C3 Si2 Ti1 (space group #25) was studied in GGA-PBEsol, where its lowest optical-branch frequency at the BZ center (negative for an imaginary mode) equals 127.1 cm^-1.
Na3 S2 Se2 V1 (space group #42) was studied in r²SCAN, where its lowest optical-branch frequency at the BZ center (negative for an imaginary mode) equals 68.87 cm^-1.
Ag2 Au1 Mg3 Pd6 (space group #12) (biaxial ε_∥ = +0.8%, (001) plane) was studied in r²SCAN, where its lowest optical-branch frequency at the BZ center (negative for an imaginary mode) equals 51.48 cm^-1.
Within LDA, PtIr2Cu3 (space group P-6m2) is found to have a lowest optical-branch frequency at the BZ center (negative for an imaginary mode) of 33.41 cm^-1.